Calculated properties

Q: What does optB88-vdW give for the (1 1 0) surface of tetragonal Sc2ZrZn (space group P4/mmm) (6.8 Å film) (remark: doubtful: it includes the strain energy of another functional's geometry)?
A: The surface energy σ is 1.41 J/m².

Task: estimate the GGA-PBEsol result for the (1 0 0) surface of monoclinic NaAgF2 (space group C2/m) (5.4 Å film).
Answer: surface energy σ 0.20 J/m²

Task: estimate the r²SCAN result for rhombohedral Zr3N2 (space group R-3c).
Answer: volumetric mass density 6.922 g/cm3, nearest-neighbor distance averaged over all atoms 2.267 Å, lattice parameter a 5.649 Å, unit-cell parameter c 15.71 Å and average distance from N to its 6 nearest neighbors 2.286 Å

Task: estimate the GGA-PBEsol result for hexagonal Fe6In2B (space group P-62m).
Answer: DOS within ~0.4 eV of EF 0.773 states/eV per atom, DOS spin polarization near EF -50.71 %, maximum local spin moment 2.413 μB, magnetocrystalline anisotropy per atom (positive favours an easy axis over an easy plane) -0.034 meV per atom, MAE density (easy axis if positive) -0.426 MJ/m³ and element-resolved orbital moment for the most magnetic element 0.073 μB